{"formula": "P at the Σ27 (115)[1-10] symmetric tilt grain boundary in fcc Cu", "case": "substituting for Cu, 1.0 solute atoms per nm²", "xc": "LAK + Landauer transport", "remark": "the same calculation in r2SCAN missed its lab check on pure metals' clean boundaries; may depend on the cell's size; may not be converged; the boundary changed form in its last relaxation", "change in specific resistance relative to the clean grain boundary [fΩ m²]": 0.097, "resistance-area product [fΩ m²]": 0.221, "average probability of electron reflection [%]": 19.9, "Landauer conductance per unit area [×10¹⁵ S/m²]": 0.9015}
{"formula": "P substituting for Si at the Σ3 (112)[1-10] symmetric tilt grain boundary in fluorite CoSi2", "case": "2.89 solute atoms per nm²", "xc": "r2SCAN + Landauer transport", "remark": "this method missed its lab check on pure metals' clean boundaries; the solute hardly binds there; the solute's site lies off the boundary plane; may not be converged", "change in specific resistance relative to the clean grain boundary [fΩ m²]": 0.21, "resistance-area product [fΩ m²]": 1.92, "average probability of electron reflection [%]": 60.8, "Landauer conductance per unit area [×10¹⁵ S/m²]": 0.3176}